Simulation summary

DFT-PBEsol run on NiPtCo (Imm2, No. 44) finished: net spin moment = 0.94 μB/atom
r²SCAN+rVV10 run on NiPdPtCo (Pmmm, No. 47) finished: net spin moment = 0.97 μB/atom
DFT-PBE run on CuCo (P4/mmm, No. 123), 3 + 3 superlattice finished: net spin moment = 0.81 μB/atom
DFT-PBE run on L21 FeCo2Si finished: net spin moment = 1.35 μB/atom [experiment: saturation moment per atom = 1.5 μB (L2_1, ordered bulk samples)]
DFT-r2SCAN run on Fe2SeTe (P-6m2, No. 187) finished: net spin moment = 1.36 μB/atom
r²SCAN+rVV10 run on GaNi6Ge (P4/mmm, No. 123), 1 + 1 superlattice finished: net spin moment = 0.17 μB/atom
DFT-PBE run on Mn2SrBaO6 (P-3m1, No. 164), 2 + 2 superlattice (remark: not the ground state) finished: net spin moment = 0.60 μB/atom
RPBE run on double perovskite WMnBa2O6 (Fm-3m, No. 225) finished: net spin moment = 0.50 μB/atom
DFT-PBE run on ZnMnSe2 (P3m1) finished: net spin moment = 1.25 μB/atom
DFT-PBE run on NiCu (P-3m1) finished: net spin moment = 0.22 μB/atom
DFT-PBEsol run on Ni3Co3N2 (P321, No. 150), 1 + 1 superlattice finished: net spin moment = 0.22 μB/atom
PBE+D3(BJ) run on VAsBr, two-dimensional (2D) nanosheet, two layers, turned 180°, As over V finished: net spin moment = 0.25 μB/atom
SCAN run on Mn2NiCuBi2 (P-4m2) finished: net spin moment = 1.50 μB/atom
DFT (LDA) run on VTe2, two-dimensional (2D) nanosheet, two layers, parallel, Te over Te finished: net spin moment = 0.24 μB/atom
DFT-PBE run on NiCoFeMn (Pmmn, No. 59), 1 + 1 superlattice finished: net spin moment = 1.91 μB/atom [experiment: NiCoFeMn (fcc, Fm-3m): saturation moment per atom = 0.19 μB (as-cast, not at 0 K)]
revTPSS run on Ta2WCo (Fm-3m) finished: net spin moment = 0.27 μB/atom
PW91 run on MnInO3 (P63/mmc, No. 194) (remark: not the ground state) finished: net spin moment = 0.79 μB/atom
DFT (LDA) run on FeZnLi4O4 (P-3m1, No. 164), 1 + 1 superlattice finished: net spin moment = 0.40 μB/atom
DFT-PBEsol run on Ni2RhRu (P3m1, No. 156) finished: net spin moment = 0.07 μB/atom
DFT-PBE run on NiMnInAl (P4/mmm, No. 123), 4 + 4 superlattice finished: net spin moment = 0.65 μB/atom
DFT-PBEsol run on Ni2Pd2Pt2CoFe (Pmmm, No. 47), 2 + 2 superlattice finished: net spin moment = 1.04 μB/atom
DFT-r2SCAN run on Al2GaTiAs4 (P-4m2, No. 115) finished: net spin moment = 0.12 μB/atom
DFT-r2SCAN run on Pb2Mn3V3 (P-6m2, No. 187) (remark: doubtful) finished: net spin moment = 0.41 μB/atom
DFT-r2SCAN run on Ni3CuFeY (P-6m2, No. 187) finished: net spin moment = 0.62 μB/atom